Simulation summary

According to r2SCAN with HSE06's shift, amorphous Ge29Sb11S60 (remark: a learned potential made the glass) has an index of refraction (n) for 1550 nm light of 2.456. At the r2SCAN with HSE06's shift level, amorphous Ge24Ag19Se37S20 (remark: a learned potential made the glass) shows an index of refraction (n) for 1550 nm light of 2.750. According to r2SCAN with HSE06's shift, melt-quenched amorphous Ge32Sb29Te29Se10 (remark: a learned potential made the glass) has an index of refraction (n) for 1550 nm light of 4.975. According to r2SCAN with HSE06's shift, melt-quenched amorphous Ge32Te28Se22S18 (remark: a learned potential made the glass) has an index of refraction (n) for 1550 nm light of 2.954.